Simulation summary

At the r²SCAN+DMFT at 600 K with no U on the anions, paramagnetic level, tetragonal Ti₃O₄ in I4/mmm shows an energy of the lowest-lying plasmon mode within DMFT (polarisation-averaged or polarised along the best-conducting direction) of 3.24 eV.